First-principles data

According to r2SCAN+rVV10, a Pca2_1 Hf0.5Zr0.5O2 (011) slab in vacuum (8 cation layers) ([001] polar axis, Hf and Zr on alternating atomic planes, pristine surfaces) (remark: not checked against measurements; it may have no barrier to the lower form; only metastable) has an effective co-ordination number of cation layer 1, counting inwards from the face with positive bound polarisation charge of 5.3, an effective co-ordination number of cation layer 2, counting inwards from the face with positive bound polarisation charge of 6.7, an effective co-ordination number of cation layer 3, counting inwards from the face with positive bound polarisation charge of 6.3, an effective co-ordination number of cation layer 4, counting inwards from the face with positive bound polarisation charge of 6.3, an effective co-ordination number of cation layer 5, counting inwards from the face with positive bound polarisation charge of 6.6 and an effective co-ordination number of cation layer 6, counting inwards from the face with positive bound polarisation charge of 6.8.